{"compound": "Co2Ga2In3Zr4", "space_group": "P2/m, monoclinic", "method": "r2SCAN", "N(EF) [per eV per atom]": 0.37}
{"compound": "osmium disilicide", "space_group": "C2/m, monoclinic", "method": "r2SCAN", "N(EF) [per eV per atom]": 0.091}